Computed values

## transition structure for formation of NbH4F and SiH3F via gas-phase ligand exchange of NbH3F2 with SiH4, along the singlet reaction coordinate
ωB97X-D3(BJ) results
breaking Nb–F bond length: 2.14 Å
MBO(Nb–F) for the breaking bond: 0.35
breaking Si–H bond length: 1.62 Å
MBO(Si–H) for the breaking bond: 0.57
incipient Nb–H bond distance: 1.92 Å
MBO(Nb···H) for the bond being formed: 0.39